Computed values

## tetragonal NaGaH₄ in I4̄2m, #121
r²SCAN results
bulk modulus B0: 16 GPa

## monoclinic RbTlAu₂Br₆ in Cm, #8, no spin
r²SCAN+rVV10 results
bulk modulus B0: 19 GPa

## orthorhombic ScNiSi₂ in Cmcm, #63
r²SCAN results
bulk modulus B0: 142 GPa

## trigonal NaLi₂LaBi₂ in P3̄m1, #164
r²SCAN results
bulk modulus B0: 37 GPa

## tetragonal ScIn₂Sn in P4/mmm, #123, no spin
r²SCAN results
bulk modulus B0: 65 GPa

## tetragonal CaHo₂S₄ in I4̄2d, #122, no spin
GGA-PBE results
bulk modulus B0: 67 GPa

## monoclinic Ba₂SrWO₆ in C2/m, #12
r²SCAN results
bulk modulus B0: 113 GPa

## LiCo2AsP in P4/mmm
r²SCAN results
bulk modulus B0: 108 GPa

## cubic NiRhZn₂ in Fm3̄m, #225
r²SCAN results
bulk modulus B0: 184 GPa

## hexagonal Ti₃Ta₃Si₂B in P6̄2m, #189, no spin
r²SCAN results
bulk modulus B0: 187 GPa

## hexagonal LaNi₃CuZn in P6̄m2, #187
r²SCAN results
bulk modulus B0: 129 GPa

## P8Cl in C2/m
r²SCAN+rVV10 results
bulk modulus B0: 29 GPa

## tetragonal Hf₃Ga₂ in P4/mbm, #127
r²SCAN results
bulk modulus B0: 130 GPa

## monoclinic V₄Mo₃Cr₂Sn in Cm, #8
GGA-PBE results
bulk modulus B0: 207 GPa

## monoclinic Rb₄RaPu₃O₁₂ in Cm, #8
r²SCAN+rVV10 results
bulk modulus B0: 58 GPa

## tetragonal HfNb₂Ge₂ in P4/mbm, #127
r²SCAN results
bulk modulus B0: 174 GPa

## trigonal CsNaThF₆ in P3̄, #147
r²SCAN results
bulk modulus B0: 41 GPa

## Eu2SiO4 in Fddd
r²SCAN results
bulk modulus B0: 97 GPa

## tetragonal Li₄Hf₄Os₃ in I4/mmm, #139
r²SCAN results
bulk modulus B0: 60 GPa

## trigonal GdMg₂Au₃ in P3̄m1, #164
r²SCAN results
bulk modulus B0: 85 GPa

## tetragonal Zn₃SiAs₂Te₂ in P4̄m2, #115
r²SCAN+rVV10 results
bulk modulus B0: 64 GPa

## ZrVS2 in P63/mmc
r²SCAN results
bulk modulus B0: 121 GPa

## tetragonal RbAuSe₂ in P4/mbm, #127
r²SCAN+rVV10 results
bulk modulus B0: 27 GPa

## tetragonal VAu₄ in I4/m, #87
GGA-PBE results
bulk modulus B0: 140 GPa

## orthorhombic Mo₃B₄ in Immm, #71
r²SCAN results
bulk modulus B0: 322 GPa

## rhombohedral RuIr₂B₂ in R3m, #160
r²SCAN results
bulk modulus B0: 318 GPa

## tetragonal LaB₄ in P4/mbm, #127
GGA-PBE results
bulk modulus B0: 170 GPa

## orthorhombic ZrNb₂Ni₂B₄ in Immm, #71
r²SCAN results
bulk modulus B0: 249 GPa

## orthorhombic Nd₂CuO₄ in Cmce, #64
r²SCAN results
bulk modulus B0: 147 GPa

## orthorhombic LiAu₃S₂ in Pccm, #49
r²SCAN+rVV10 results
bulk modulus B0: 51 GPa

## wolframite-type MnMoO₄ in P2/c, #13
r²SCAN+U results
bulk modulus B0: 130 GPa

## monoclinic CoAsO₄ in P2₁/c, #14, no spin
r²SCAN+U results
bulk modulus B0: 248 GPa